According to r2SCAN-D4 on a saddle from the learned potential OrbMol-v2, the gas-phase abstraction Pt(CH3)3Cp + Cl → Pt(CH2)(CH3)2Cp + HCl (remark: not checked against measurements; DFT didn't confirm this saddle) has a transition-state electronic energy relative to the separated reactants (doublet path) of -66.8 kJ/mol. At the PW6B95-D3(BJ) on a saddle from the learned potential OrbMol-v2 level, the gas-phase proton-transfer reaction IrH(CO)₄ + HI → IrI(CO)₄ + H₂ (remark: not checked against measurements; DFT didn't confirm this saddle) shows a transition-state electronic energy relative to the separated reactants (singlet path) of 126.0 kJ/mol. According to r2SCAN-D4 on a saddle from the learned potential OrbMol-v2, the gas-phase oxidative addition Rh(MeCp) + GeH4 → RhH(GeH3)(MeCp) (remark: not checked against measurements; DFT didn't confirm this saddle) has a transition-state electronic energy relative to the separated reactants (triplet path, step 2 of 2) of -141.0 kJ/mol. At the PBE0-D3(BJ) on a saddle from the learned potential OrbMol-v2 level, the gas-phase ligand exchange Ir(EtCp)(CO)2 + AlH3 → IrH(CO)2 + AlH2(EtCp) (remark: not checked against measurements; DFT didn't confirm this saddle) shows a transition-state electronic energy relative to the separated reactants (singlet path, step 2 of 2) of -62.5 kJ/mol. According to PW6B95-D3(BJ) on a saddle from the learned potential OrbMol-v2, the gas-phase reaction of RhCl(CO) with Cl₂ giving the oxidative-addition product RhCl₃(CO) (remark: not checked against measurements; DFT didn't confirm this saddle) has a transition-state electronic energy relative to the separated reactants (triplet path) of 15.9 kJ/mol. According to ωB97M-V on a saddle from the learned potential OrbMol-v2, the gas-phase oxidative addition NbHCp2 + H2 → NbH3Cp2 (remark: not checked against measurements; DFT didn't confirm this saddle) has a transition-state electronic energy relative to the separated reactants (triplet path) of 255.8 kJ/mol. According to PW6B95-D3(BJ) on a saddle from the learned potential OrbMol-v2, the formation of Ir(N(CH$_{3}$)$_{2}$)(CO)$_{4}$ and SiH$_{4}$ from IrH(CO)$_{4}$ and SiH$_{3}$N(CH$_{3}$)$_{2}$ by gas-phase ligand exchange (remark: not checked against measurements; DFT didn't confirm this saddle) has a transition-state electronic energy relative to the separated reactants (singlet path) of 232.0 kJ/mol. According to PBE0-D3(BJ) on a saddle from the learned potential OrbMol-v2, the gas-phase addition OsO4 + BCl3 → OsO3(BCl2O)Cl (remark: not checked against measurements; DFT didn't confirm this saddle) has a transition-state electronic energy relative to the separated reactants (singlet path, step 2 of 2) of 42.1 kJ/mol.